Calculated properties

formula & system & functional & remark & result \\
\hline
a 5-atom Co cluster on Si(111), with one CH3 on each top Si atom & lowest form found, unreacted with the surface & rev-vdW-DF2 & the same calculation in r2SCAN+rVV10 missed its lab check; an atom lies within the surface; may include a change of the surface itself; includes the cost of raising sunken adatoms to the surface; rests on an intact structure that is metastable against reacting with the surface & binding energy per atom against isolated adatoms (positive if bound) -0.46 eV; energy to detach one atom as an isolated adatom -2.13 eV \\
2-atom W cluster on bare NiSi(010), in the setting Pnma, whose b is the shortest axis & putative global minimum, including any reaction with the surface & r2SCAN+rVV10 & this method missed its lab check; may include a change of the surface itself; it reacts with the surface, and a lower structure may well be missing; the thin slab distorts; the surface is metastable, as it has a lower form & binding energy per atom against isolated adatoms (positive if bound) 0.26 eV; energy per atom relative to the bulk metal 1.26 eV; binding energy per atom against free atoms (positive if bound) 7.09 eV \\